PBEsol predicts that the band of the antisymmetric deformation of GeH3 bonded to Ge (mixed with the antisymmetric deformation of GeH3 bonded to Si; 3 modes per cell) at the reacting site after the step Ge2H6(g) → GeH3* + GeH3* (at neighbouring atoms of two dimers in one row (bare Si and bare Ge)) on Si(001)-(2×1):H surface (termination intact outside the sites involved) (cell covering 2.4 square nanometres) (remark: not checked against measurements; the product may have lower forms; rough, from few k-points) has an infrared intensity (per cell, summed over both in-plane directions) of 130 km/mol.